First-principles data

compound, case, functional, remark, result
"P substituted at Al sites of the Al3Sc(111)/3C-SiC(111) coincidence interface, Si-terminated on the 3C-SiC side", "one solute atom per 1.16 nm², with SiC strained 4.1% and 4.1% to fit a 4:13 surface-cell match at 13.9° rotation", r²SCAN, "not checked against measurements; an idealized interface, with no sites tried inside the SiC", "minimum segregation energy over all sites, relative to a substitutional site in bulk Al3Sc (negative if bound) -1.11 eV"
substitutional Ni on the Sc sublattice at the Σ3 (112)/[1-10] STGB in L1_2 Al3Sc, "Sc-site substitution at the site of greatest compression, GB area per solute 1.64 nm²", r²SCAN, not checked against measurements, "bulk-to-segregation-site energy difference for the solute, substitutional in bulk Al3Sc as reference (negative = exothermic segregation) -1.12 eV"
Ti substituting for Al at the Al3Sc(111)/N-terminated TiN(111) coincidence interface, "solute occupying the most open Al site, one per 0.87 nm², surface cells matched 1:4, rotated by 0°, TiN strained -3.4% and -3.4%", r²SCAN, "not checked against measurements; an idealized interface, with no sites tried inside the TiN", "bulk-to-segregation-site energy difference for the solute, substitutional in bulk Al3Sc as reference (negative = exothermic segregation) 0.01 eV"